crystal & symmetry & method & energy of formation [eV per atom] \\
\hline
MgHg2Cd2Te5 & I-4m2 & r²SCAN+rVV10 & -0.47 \\